First-principles data

We ran LAK + Landauer transport on the Σ5 (430)/(100)[001] asymmetric tilt grain boundary in fcc Au (remark: the same calculation in r2SCAN missed its lab check) and found that its areal resistance is 0.260 fΩ m², its R̄ (incident from (430) grain) is 20.1 %, its R̄ (incident from (100) grain) is 17.4 % and its Landauer conductance per unit area is 0.7195 ×10¹⁵ S/m².

When the non-symmetric 82° GB on (-1 3 -2)_1/(-1 0 1)_2 in TiSi₂ (Strukturbericht C54) (a shortest, c longest) is calculated with PBEsol + Landauer transport (remark: the same calculation in r2SCAN missed its lab check on pure metals' clean boundaries; a lower structure may exist; a form of nearly equal energy has another resistance), the areal resistance is 2.01 fΩ m², the R̄ (incident from (-1 3 -2) grain) is 55.6 %, the R̄ (incident from (-1 0 1) grain) is 56.7 % and the Landauer conductance per unit area is 0.2792 ×10¹⁵ S/m².

When the hcp Ru(0001) / C40 VSi2(0001) junction (stack given from the bottom up, 3/1 in-plane cell matching, maximum strain 1.7%, parallel close-packed rows) is calculated with r2SCAN + Landauer transport (remark: this method missed its lab check on sharp joins of pure metals; an idealized interface), the areal resistance is 2.81 fΩ m², the average probability that an electron coming from the lower Ru is reflected is 87.0 %, the average reflection probability of electrons arriving from the overlying VSi₂ is 39.3 % and the Landauer conductance per unit area is 0.2251 ×10¹⁵ S/m².

When the bcc Mo(110) / D022 Al3Nb(112) junction (listed from the bottom up, matched at 12:3 surface cells, strained by up to 0.7%, close-packed rows parallel) is calculated with r2SCAN + Landauer transport (remark: this method missed its lab check on sharp joins of pure metals; an idealized interface; sensitive to the cell, as the crystal has few channels), the areal resistance is 9.27 fΩ m², the average probability that an electron coming from the lower Mo is reflected is 94.2 %, the average reflection probability of electrons arriving from the overlying Al₃Nb is 32.1 % and the Landauer conductance per unit area is 0.06816 ×10¹⁵ S/m².

We ran PBEsol + Landauer transport on the asymmetric 34.3° tilt grain boundary about [110], (-6 6 5)/(1 -1 -3) in bcc Mo (remark: the same calculation in r2SCAN missed its lab check) and found that its areal resistance is 0.945 fΩ m², its R̄ (incident from (-6 6 5) grain) is 53.9 %, its R̄ (incident from (1 -1 -3) grain) is 54.8 % and its Landauer conductance per unit area is 0.5751 ×10¹⁵ S/m².

We ran r2SCAN + Landauer transport on the asymmetric 26.5° grain boundary (7 -12 4)/(-13 -6 2) (Σ19) in fcc Rh (remark: this method missed its lab check) and found that its areal resistance is 0.414 fΩ m², its R̄ (incident from (7 -12 4) grain) is 48.8 %, its R̄ (incident from (-13 -6 2) grain) is 49.5 % and its Landauer conductance per unit area is 1.188 ×10¹⁵ S/m².

When Cu (fcc) GB Σ9 (771)/(-5-57) (asymmetric tilt about [1-10]) is calculated with LAK + Landauer transport (remark: the same calculation in r2SCAN missed its lab check; a lower structure may exist; may depend on the cell's size), the areal resistance is 0.217 fΩ m², the R̄ (incident from (771) grain) is 21.7 %, the R̄ (incident from (-5-57) grain) is 18.0 % and the Landauer conductance per unit area is 0.9147 ×10¹⁵ S/m².

When the W(110)/Al(111) bcc/fcc interface (written bottom/top, 14:15 surface unit cells matched, mismatch strain up to 1.6%, each crystal twisted by 11° from the previous one (close-packed rows)) is calculated with PBEsol + Landauer transport (remark: the same calculation in r2SCAN missed its lab check; an idealized interface), the areal resistance is 1.79 fΩ m², the average probability that an electron coming from the lower W is reflected is 56.9 %, the mean probability of electron backscattering into the upper Al for incidence from that side is 75.4 % and the Landauer conductance per unit area is 0.3705 ×10¹⁵ S/m².